{"formula": "clean surface of InGaZnO4 in the amorphous phase", "case": "surface Zn atom (bonded to 3 O, and to Cl of the adsorbate; 1.7 Å below the adsorbate-free surface's top heavy atom) beside reacted SiCl4 (split into Cl3Si (on O and Zn) and Cl (on Ga)), adsorption density 0.86 nm⁻²", "xc": "PBEsol ΔSCF on r2SCAN+rVV10 geometries", "remark": "its lab check passed, but had no case like this; one small patch, and a learned potential made the glass; its calibration, in a metal, may not carry over; other products may be lower", "core-level Zn 2p3/2 binding energy (from the vacuum level of the adsorbate-free surface, calibrated to one measured line) [eV]": 1027.47}